[DFT (PBEsol)] Ti-Ru-Ni-Al compound Ti₂Ru₄NiAl₃ [P4mm]: lowest optical phonon at the zone centre (negative if imaginary) = 72.61 cm⁻¹, resistivity from phonons at 300 K (in the basal plane) = 18.50 μΩ cm, resistivity from phonons at 300 K (along c) = 41.89 μΩ cm, electron-phonon coupling constant λ = 0.335, electrons' mean free path at 300 K = 7.969 nm
[PET-MAD-S 1.6 (machine-learned potential)] indium gallium aluminum nitride In₂Ga₂AlN₅ [R3m]: lowest optical phonon at the zone centre (negative if imaginary) = 59.95 cm⁻¹
[SevenNet-l3i5+D3(BJ) (machine-learned potential)] Zn2TiSnO6 [R3]: lowest optical phonon at the zone centre (negative if imaginary) = 95.96 cm⁻¹
[r2SCAN+D3(BJ)] C₂H₃AgClN [P2₁/m], at 4.5 GPa: lowest optical phonon at the zone centre (negative if imaginary) = 37.09 cm⁻¹
[PET-OMAD-S (machine-learned potential)] Ba-Mg-Cu compound BaMgCu [P-6m2]: lowest optical phonon at the zone centre (negative if imaginary) = 68.85 cm⁻¹
[PET-MAD-S 1.6 (machine-learned potential)] AgInTe₂O₈ [C2/m], +3% biaxial strain in the (001) plane (remark: doubtful: it relaxed to a cell whose proportions differ from the given one's by over 8%): lowest optical phonon at the zone centre (negative if imaginary) = 52.42 cm⁻¹
[hybrid DFT (HSE06)] LuCoIrGe2 [I-4m2]: lowest optical phonon at the zone centre (negative if imaginary) = 97.02 cm⁻¹
[r2SCAN+rVV10] Sc₂SeTe₂ [R-3m], +2.25% shear strain between [1-100] and [11-20]: lowest optical phonon at the zone centre (negative if imaginary) = 53.12 cm⁻¹
[DFT (PBEsol)] Ir-Ru-Cu-Al compound IrRuCu₂Al₄ [Cmm2]: lowest optical phonon at the zone centre (negative if imaginary) = 107.0 cm⁻¹, electron-phonon coupling constant λ = 0.246, electrons' mean free path at 300 K = 10.01 nm
[PET-OMAD-S (machine-learned potential)] InGa₃N₃As [P3m1], on the lattice of InAl3N3As: lowest optical phonon at the zone centre (negative if imaginary) = 53.16 cm⁻¹
[PET-OMAD-S (machine-learned potential)] Ti-V-Ga compound TiV₂Ga₃ [Cmmm], +1.2% uniaxial strain along [010]: lowest optical phonon at the zone centre (negative if imaginary) = 165.5 cm⁻¹
[DFT (r2SCAN)] Ir-Pt-Al compound IrPt₂Al₂ [P-3m1]: lowest optical phonon at the zone centre (negative if imaginary) = 121.6 cm⁻¹